At the DFT (PBEsol) level, Al at the Σ7 (321)[-111] symmetric tilt grain boundary in bcc Mo (one solute atom per 0.93 nm²) (remark: only its sign in r2SCAN was checked against measurements) shows a Rice-Wang change in the work of separation per solute atom (negative if embrittling) (solute at its most stable site on either fracture surface) of -0.62 eV.
According to PBE0-D3(BJ)//ωB97X-D3(BJ), the fragmentation of gaseous SiH3(OCH2CF3) into SiH3 and OCH2CF3⁻ upon electron capture (remark: not checked against measurements) has a thermochemical threshold energy at 0 K of 2.13 eV.
At the transition-state theory on ωB97M-V//r2SCAN+rVV10 level, trichloro(cyclopentadienyl)hafnium adsorbed on a full inhibitor layer of bis(dimethylamino)dimethylsilane (bound by SiMe2(NMe2)2 + H* → SiC4H12N* + C2H7N; 2.1 per nm²), less one molecule per cell, on a-SiO2 (4.1 OH/nm²) (1.45 nm² surface unit cell, gas-phase pressure of 10 Pa) (remark: not checked against measurements; one patch of a glass that a learned potential made; the reference layer relaxed to a lower form; the slab has a lower form; with estimated vibrations) shows a log10 of the equilibrium fractional coverage by the intact molecule, ignoring reactions (250 °C) of -7.0.
At the ωB97M-V//r2SCAN+rVV10 level, HCl adsorption on diamond(100)-(2 × 1) with both dimer atoms each bearing one H (associative (non-dissociative) adsorption at 0.99 nm⁻²) (remark: not checked against measurements) shows an adsorption energy (negative if bound) of -0.17 eV.
According to HSE06 on r2SCAN geometries, an O atom (of a hydroxyl; neighbours Ga at 1.93 Å (which has 4 O), In at 2.17 Å (6 O); H at 0.986 Å; 0.99 Å from the defect) at interstitial H (charge -1; as a hydroxyl; nearest metals Ga at 2.4 Å, In at 2.6 Å, Ga at 2.6 Å, In at 3.0 Å and Zn at 3.1 Å) in amorphous oxide with a metal composition of In:Ga:Zn = 2:3:1 (remark: such values missed their lab check; a learned potential made the glass; metals trap two of the electrons, and in HSE06 such forms are almost never as stable as charge +1) has a quadrupole coupling C_Q of ¹⁷O of 7.03 MHz and a field-gradient asymmetry η of 0.36.
According to detailed balance with unit sticking on RPBE//rev-vdW-DF2, CoI2 adsorbed on the Al/Co termination of CoAl(110) (remark: the same calculation in rev-vdW-DF2 missed its lab check on binding energies) has a log10 of the desorption rate constant in s⁻¹ (200 °C) of -9.2, a log10 of the desorption rate constant in s⁻¹ (300 °C) of -4.6 and a log10 of the desorption rate constant in s⁻¹ (400 °C) of -1.3.
At the ωB97M-V/SMD//B3LYP-D4 with no outer waters level, [PtCl3(OH)(H2O)2]⁰(aq) (oct., spin mult. 1) shows an intrinsic atomic orbital charge on Pt of 1.43 e, a mean intrinsic atomic orbital charge per Cl ligand of -0.47 e, a mean intrinsic atomic orbital charge per water ligand of 0.21 e, an intrinsic atomic orbital charge on the hydroxide ligand of -0.44 e and an intrinsic atomic orbital charge on the most positive H of 0.452 e.
At the rev-vdW-DF2 level, the elementary step HCN* → CN* + H* at the Si/Ti-terminated (0001) surface of Ti5Si3 (remark: the program warned about an electronic state) shows a C-H distance in the transition state (breaking bond) of 1.51 Å, a magnitude of the transition state's imaginary frequency (rigid slab) of 943 cm-1 and a zero-point correction to the forward barrier of -0.18 eV.
According to HSE06 hybrid DFT, interstitial P in HfO2 (Pca21) (with the pure elements as reservoirs) (remark: a lower state may be missing; not checked against measurements) has a formation energy with Fermi level in mid gap of 4.68 eV, a most stable charge with Fermi level in mid gap of 3 e, a formation energy with Fermi level at valence band top (charge +3) of -4.42 eV, a formation energy with Fermi level at valence band top (charge +1) of 2.63 eV, a formation energy with Fermi level at valence band top (charge -1) of 10.34 eV and a formation energy with Fermi level at valence band top (charge -3) of 19.03 eV.
According to scalar-relativistic r2SCAN, a single gas-phase pair of neutral Tc and W atoms (energy: CM frame, scattering: classical, potential: repulsive part, state: lowest found) (remark: not checked against measurements) has a momentum-transfer cross section (at 100 eV) of 4.63 Å², a momentum-transfer cross section (at 300 eV) of 3.19 Å², a momentum-transfer cross section (at 1000 eV) of 1.92 Å² and a momentum-transfer cross section (at 3000 eV) of 1.08 Å².
According to r2SCAN ΔSCF on r2SCAN+rVV10 geometries, a Ru atom (bonded to 6 C, and to N of the surface) of intact adsorbed (benzene)(1,3-cyclohexadiene)ruthenium on pristine TiN (100) facet (adsorbate coverage of 0.86 per nm²) (remark: not checked against measurements; partly dissociated, with a bond stretched by over 18%; less sure for a transition metal in a compound) has a core-level Ru 3d5/2 binding-energy shift (relative to Ru bonded to 10 C in gaseous Ru(C6H6)(chd), after adding the adsorbate-free surface's work function) of -2.62 eV, an initial-state part of the Ru 3d5/2 shift (relative to Ru bonded to 10 C in gaseous Ru(C6H6)(chd), after adding the adsorbate-free surface's work function) of -0.11 eV and a final-state (screening) part of the Ru 3d5/2 shift (relative to Ru bonded to 10 C in gaseous Ru(C6H6)(chd), after adding the adsorbate-free surface's work function) of -2.51 eV.
According to r2SCAN meta-GGA, an O atom (bonded to 1 In, 1 Ga and 1 Zn; 3.83 Å from the defect) at interstitial H (charge +1; as a hydroxyl; nearest metals Ga at 2.4 Å, In at 2.7 Å, In at 2.7 Å, Ga at 3.0 Å and Zn at 3.3 Å) in amorphous oxide with a metal composition of In:Ga:Zn = 1:3:2 (remark: not checked against measurements; a learned potential made the glass; without the cell's charged background, about 0.2 eV higher per unit of positive charge; with the core hole its sign may differ) has an initial-state O 1s binding-energy shift (relative to its element's mean in the defect-free film) of 0.25 eV and an initial-state O 1s binding-energy shift (relative to the same atom without the defect) of 0.20 eV.
At the r2SCAN+rVV10 level, the reaction Al-N + H2O → Al-OH + H-N of one molecule with one Al-N bond in AlN in non-crystalline form (single typical site: bond length 1.87 Å, Al under attack with 4 N neighbors, departing N with 3 Al neighbors and angles to the bond of 110° and 114°) (remark: a learned potential made the glass) shows a calculated gap of the cell at Γ (before the molecule comes) of 2.92 eV.
According to TASK on r2SCAN geometries, ZnO (P63mc) with Zr on 2.08% of the Zn sites (8.8×10²⁰ cm⁻³) (periodic array of neutral dopants, at the undoped r2SCAN lattice, no spin-orbit coupling) (remark: not checked against measurements) has a dopant scattering potential for electrons (rms matrix element times cell volume, between states 0.60 Å⁻¹ apart and 1.05 eV from the band edge) of 28 eV Å³.
At the r2SCAN+rVV10 level, a freestanding (111)-oriented ZrO2 thin film 5 cation layers thick, cut from the ferroelectric orthorhombic Pca2_1 phase (polar axis along c, each face with 1 × (2 N substituted for 3 O) per 46 Å² surface cell) (remark: not checked against measurements; it may have no barrier to the lower form; only metastable) shows a mean bond length of N bound to 4 cations (at the polarization's negative face) of 2.13 Å, a mean Bader charge of N bound to 4 cations (at the polarization's negative face) of -1.67 e, a mean bond length of O bound to 2 cations (at the polarization's negative face) of 2.00 Å, a mean Bader charge of O bound to 2 cations (at the polarization's negative face) of -1.31 e, a mean bond length of O bound to 3 cations (at the polarization's negative face) of 2.20 Å and a mean Bader charge of O bound to 3 cations (at the polarization's negative face) of -1.34 e.
At the rev-vdW-DF2 level, [Al(N(CH3)2)2Cl] adsorbed on the RhAl(110) slab with both Al and Rh in its terminating layer (remark: this method missed its lab check on binding energies) shows a harmonic free energy of adsorption at 10 Pa (200 °C) of -1.19 eV, a harmonic free energy of adsorption at 10 Pa (300 °C) of -0.87 eV and a harmonic free energy of adsorption at 10 Pa (400 °C) of -0.56 eV.
At the r2SCAN meta-GGA level, an O atom (bonded to 4 In; 3.71 Å from the defect) at an O vacancy holding one H (charge -1; as H on metal; the missing O was bonded to 1 In, 1 Ga and 1 Zn; nearest metals In at 1.7 Å, In at 2.0 Å, In at 2.3 Å, Zn at 2.3 Å and Zn at 3.7 Å) in amorphous oxide with a metal composition of In:Ga:Zn = 5:1:6 (remark: not checked against measurements; a learned potential made the glass; the structure isn't a minimum in HSE06; metals trap two of the electrons, and in HSE06 such forms are almost never as stable as charge +1; without the cell's charged background, about 0.2 eV higher per unit of positive charge; with the core hole its sign may differ) shows an initial-state O 1s binding-energy shift (relative to its element's mean in the defect-free film) of 0.47 eV and an initial-state O 1s binding-energy shift (relative to the same atom without the defect) of -0.17 eV.
According to LAK on r2SCAN geometries, a Zn atom (bonded to 4 O; 3.84 Å from the defect) at an O vacancy (charge +2; the missing O was bonded to 1 In and 3 Zn; nearest metals Zn at 2.1 Å, In at 2.2 Å, Zn at 2.7 Å, Zn at 2.8 Å and Ga at 3.3 Å) in low-density a-InGaZnO4 (ρ = 5.53 g/cm³) (remark: such values missed their lab check; a learned potential made the glass) has a quadrupole coupling C_Q of ⁶⁷Zn of -16.2 MHz.
According to detailed balance with unit sticking on r2SCAN+rVV10//rev-vdW-DF2, PhEt adsorbed on Ru(10-11) (PhEt: ethylbenzene) (remark: the same calculation in rev-vdW-DF2 missed its lab check on binding energies) has a log10 of the desorption rate constant in s⁻¹ (200 °C) of -16.3, a log10 of the desorption rate constant in s⁻¹ (300 °C) of -10.2 and a log10 of the desorption rate constant in s⁻¹ (400 °C) of -5.9.
According to HSE06 + Boltzmann transport with a constant mean free path, HfVSi (P4/nmm) (r2SCAN structure) (remark: the same calculation in r2SCAN missed its lab check; so anisotropic that a polycrystal's value can lie far from the mean) has an ordinary weak-field Hall coefficient at 295 K (negative if electron-like) (field along a) of 2.03 ×10⁻¹⁰ m³/C, an ordinary weak-field Hall coefficient at 295 K (negative if electron-like) (field along c) of 1.22 ×10⁻¹⁰ m³/C and an ordinary weak-field Hall coefficient at 295 K (negative if electron-like) (averaged over directions) of 1.76 ×10⁻¹⁰ m³/C.
According to r2SCAN+rVV10, Er on Ge's site in α-GeTe (R3m) has a distance from the Er atom to its nearest neighbour, Te (charge +1) of 3.02 Å and a displacement of the Er atom from the lattice site (charge +1) of 0.37 Å.
According to transition-state theory on rev-vdW-DF2//r2SCAN+rVV10, the reaction O-H* + SiH3(NiPr2) → O-SiH3* + HNiPr2 (first ligand exchange) on Si(100)-2×1 surface with one OH and one H per dimer and all OH groups aligned on one side of the row (periodic cell with a 1.18 nm² cross section) (remark: r2SCAN+rVV10 missed its lab check on barriers) has a log10 of the rate constant of crossing the barrier in s⁻¹ (from the adsorbed state, 100 °C) of 7.4, a log10 of the rate constant of crossing the barrier in s⁻¹ (from the adsorbed state, 200 °C) of 8.4, a log10 of the rate constant of crossing the barrier in s⁻¹ (from the adsorbed state, 300 °C) of 9.0 and a log10 of the rate constant of crossing the barrier in s⁻¹ (from the adsorbed state, 400 °C) of 9.5.
At the r2SCAN meta-GGA level, an O atom (bonded to 1 In and 3 Zn; 3.50 Å from the defect) at an O vacancy (charge 0; the missing O was bonded to 1 In and 3 Zn; nearest metals Zn at 1.6 Å, Zn at 1.7 Å, In at 2.2 Å, Zn at 2.6 Å and Zn at 3.1 Å) in amorphous In-Zn-O with In:Zn = 1:5 (remark: not checked against measurements; a learned potential made the glass; with the core hole its sign may differ) shows an initial-state O 1s binding-energy shift (relative to its element's mean in the defect-free film) of 0.28 eV and an initial-state O 1s binding-energy shift (relative to the same atom without the defect) of -0.23 eV.
At the RPBE + transition-state theory with r2SCAN vibrations level, V_Mo–V_Si complex in cubic Mo3Si (trimolybdenum silicide) (Pm-3n) (remark: the same calculation in r2SCAN missed its lab check on diffusion in compounds) shows a log10 of the defect's own diffusion coefficient in cm²/s at 300 °C of -17.5.